Computed values

According to hybrid DFT (HSE06), Sb substituting for Se in a sheet of WMoS3Se (1 in 6) (remark: doubtful: the cell isn't fully relaxed) has an E_vac − E_F of 5.46 eV.
At the DFT (r2SCAN) level, the (11-20) surface plane of rhombohedral FeIr2Pd (R3m, #160) (d_slab = 8.1 Å) shows an E_vac − E_F of 4.67 eV.
At the HISS level, the (0 0 1) surface plane of orthorhombic Hf6MnZn5 (Immm, #71) (d_slab = 6.8 Å) shows an E_vac − E_F of 4.61 eV.
At the DFT-PBEsol level, the (100) surface of Pd4AuSn (C2/m) (4.2 Å film) shows an E_vac − E_F of 4.67 eV.
According to DFT (LDA), a (101) surface slab of MgTi2Ir2 (around 11 Å in thickness, indices relative to the ordered structure's axes, outermost Ir exchanged for Rh) has an E_vac − E_F of 3.97 eV.
At the DFT (LDA) level, the (1 0 0) surface plane of tetragonal YTi2Ga2 (I4/mmm, #139) (d_slab = 4.0 Å) shows an E_vac − E_F of 3.86 eV.
At the rMGGAC level, the (1 0 0) surface plane of tetragonal LaNiGe3 (I4mm, #107) (d_slab = 8.7 Å) shows an E_vac − E_F of 3.75 eV.
At the hybrid DFT (HSE06) level, the (1 1 0) surface plane of tetragonal Ti4AuZn (P4/mmm, #123) (d_slab = 8.5 Å) shows an E_vac − E_F of 4.24 eV.
According to BEEF-vdW, the (0 0 1) surface plane of monoclinic Au2Ga5 (C2/c, #15) (d_slab = 12.3 Å) has an E_vac − E_F of 4.43 eV.
At the DFT (r2SCAN) level, the (100) surface of BeZnGe2As4 (I-42m) (11.1 Å film) shows an E_vac − E_F of 4.62 eV.
At the DFT (r2SCAN) level, the (1 0 0) surface plane of tetragonal MgPtIn (I4mm, #107) (d_slab = 8.7 Å) shows an E_vac − E_F of 3.89 eV.
At the DFT (r2SCAN) level, a (100) film of V5Mo2 (about 9 Å thick ({332} on the underlying cubic axes)) shows an E_vac − E_F of 3.82 eV.
At the DFT-PBEsol level, the (1 0 0) surface plane of orthorhombic Zr3SiO (Cmcm, #63) (d_slab = 5.2 Å) shows an E_vac − E_F of 3.33 eV.
At the DFT (LDA) level, the (0 0 1) surface plane of orthorhombic FeCo2Al8 (Immm, #71) (d_slab = 15.9 Å) (remark: not the ground state; doubtful) shows an E_vac − E_F of 4.44 eV.
According to DFT (r2SCAN), the (10-10) surface plane of trigonal La3BiSe2 (P-3m1, #164) (d_slab = 11.4 Å) has an E_vac − E_F of 2.93 eV.
According to DFT (r2SCAN), a 2D sheet of rhombohedral MnNiSTe (R3m, #160) (N = 3 layers) (remark: doubtful) has an E_vac − E_F of 4.83 eV.